Simulation summary

1. gaseous MnCp(CO)2(N2), name: dicarbonyl(cyclopentadienyl)(dinitrogen)manganese: r²SCAN-D4//ωB97X-D3(BJ) (remark: not checked against measurements) vertical ionization energy 7.63 eV, anion vertical detachment energy (anion consists of loosely bound fragments) 1.84 eV
2. gaseous SnCl3(hfac), name: trichloro(hexafluoroacetylacetonato)tin: PBE0-D3(BJ)//ωB97X-D3(BJ) (remark: not checked against measurements) vertical ionization energy 10.44 eV, AIE 9.87 eV, EA (vertical) 2.23 eV, adiabatic electron affinity (AEA) 2.91 eV, negative-ion vertical detachment energy 3.54 eV
3. gaseous MgCp(OtBu), name: (tert-butoxo)(cyclopentadienyl)magnesium: B2GP-PLYP-D3(BJ)//ωB97X-D3(BJ) (remark: not checked against measurements) vertical ionization energy 8.88 eV, AIE 8.48 eV
4. gaseous TeMe(OSiMe3), name: methyl(trimethylsiloxo)tellurium: r²SCAN-D4//ωB97X-D3(BJ) (remark: not checked against measurements) vertical ionization energy 7.65 eV, AIE 7.31 eV, adiabatic electron affinity (AEA) 1.00 eV, negative-ion vertical detachment energy 2.17 eV
5. gaseous NbF5(NCMe), name: (acetonitrile)pentafluoroniobium: PBE0-D3(BJ)//ωB97X-D3(BJ) (remark: not checked against measurements) vertical ionization energy 12.83 eV, IE_ad (rearranged cation structure) 11.44 eV, EA (vertical) 0.58 eV, anion vertical detachment energy (anion consists of loosely bound fragments) 3.07 eV
6. gaseous BMe2(acac), name: (acetylacetonato)dimethylborane: r²SCAN-D4//ωB97X-D3(BJ) (remark: not checked against measurements) vertical ionization energy 8.28 eV, AIE 7.76 eV, EA (vertical) 0.28 eV, adiabatic electron affinity (AEA) 0.68 eV, negative-ion vertical detachment energy 0.88 eV
7. gaseous B(CF3)2, name: bis(trifluoromethyl)boron: CCSD(T)//ωB97X-D3(BJ) (remark: not checked against measurements) vertical ionization energy 10.53 eV, IE_ad (rearranged cation structure) 5.64 eV, EA (vertical) 1.69 eV
8. gaseous Sn(OH)(iPr-amd), name: (N,N'-diisopropylacetamidinato)(hydroxo)tin: B2GP-PLYP-D3(BJ)//ωB97X-D3(BJ) (remark: not checked against measurements) vertical ionization energy 7.78 eV, AIE 7.32 eV
9. gaseous Hf(NMe2)(OEt), name: (dimethylamido)(ethoxo)hafnium: CCSD(T)//ωB97X-D3(BJ) (remark: not checked against measurements) vertical ionization energy 6.32 eV, AIE 6.02 eV
10. gaseous InMe(NHtBu), name: (tert-butylamido)(methyl)indium: CCSD(T)//ωB97X-D3(BJ) (remark: not checked against measurements) vertical ionization energy 6.95 eV, AIE 5.89 eV, EA (vertical) 1.06 eV, adiabatic electron affinity (AEA) 1.65 eV, negative-ion vertical detachment energy 1.89 eV
11. gaseous NbCl5(C2H4), name: pentachloro(ethylene)niobium: ωB97M-V//ωB97X-D3(BJ) (remark: not checked against measurements) vertical ionization energy 10.62 eV, IE_ad (rearranged cation structure) 9.23 eV, EA (vertical) 2.97 eV, adiabatic electron affinity (AEA) 3.43 eV, negative-ion vertical detachment energy 3.68 eV
12. gaseous NbF4(NHtBu), name: (tert-butylamido)tetrafluoroniobium: r²SCAN-D4//ωB97X-D3(BJ) (remark: not checked against measurements) vertical ionization energy 9.73 eV, EA (vertical) 0.84 eV, adiabatic electron affinity (AEA) 1.42 eV, negative-ion vertical detachment energy 1.84 eV
13. gaseous AsH2(NiPr2), name: (diisopropylamino)arsine: CCSD(T)//ωB97X-D3(BJ) (remark: not checked against measurements) vertical ionization energy 7.95 eV
14. gaseous CoF2Cl, name: chlorodifluorocobalt: r²SCAN-D4//ωB97X-D3(BJ) (remark: not checked against measurements; this method's vertical and adiabatic electronic energies are in an impossible order, so at least one is poor) vertical ionization energy 11.64 eV
15. gaseous ZnEt(iPr), name: ethyl(isopropyl)zinc: CCSD(T)//ωB97X-D3(BJ) vertical ionization energy 8.43 eV
16. gaseous BCl2(hfac), name: dichloro(hexafluoroacetylacetonato)borane: ωB97M-V//ωB97X-D3(BJ) (remark: not checked against measurements) vertical ionization energy 10.89 eV, AIE 10.08 eV, EA (vertical) 2.42 eV, adiabatic electron affinity (AEA) 3.03 eV, negative-ion vertical detachment energy 3.51 eV